{"compound": "cuprite Cu2O", "system": "Mg_{Cu} defect, charge +1, atom: Cu with 2 O at 1.86 Å and 1 Cu at 2.32 Å, 5.1 Å from the defect", "method": "r2SCAN ΔSCF", "remark": "such values missed their lab check, which had only other elements", "ΔE_B(Cu 2p) relative to the perfect crystal [eV]": 0.67, "initial-state contribution to the Cu 2p core-level shift relative to the perfect crystal [eV]": 1.02, "final-state term of the Cu 2p CLS (referenced to the defect-free bulk) [eV]": -0.35}